We ran DFT-LDA on MoTi₄N₅ in C2/m (-1% (001) biaxial strain) and found that its average DOS within approximately ±0.2 eV of the Fermi level is 0.371 states/eV per atom. When AuTe₂I in Pmma (-2% (001) biaxial strain) is calculated with GGA-PBE (remark: doubtful), the average DOS within approximately ±0.2 eV of the Fermi level is 0.159 states/eV per atom. We ran GGA-PBE on Sn₂CuAu in P3̄m1 (-1.5% [11̄00] uniaxial strain) (remark: doubtful: the k-mesh, or the interpolation on it, may be too coarse) and found that its average DOS within approximately ±0.2 eV of the Fermi level is 0.342 states/eV per atom and its avg. Fermi velocity v_F is 11.03 10⁵ m/s. In experiments on Fe2BaAs2 (I4/mmm), the ordered moment is 0.87 μB (for Fe). We ran GGA-PBE on tetragonal Fe₂BaAs₂ (remark: doubtful) and found that its average DOS within approximately ±0.2 eV of the Fermi level is 0.753 states/eV per atom and its maximum atom-resolved spin moment is 1.472 μB.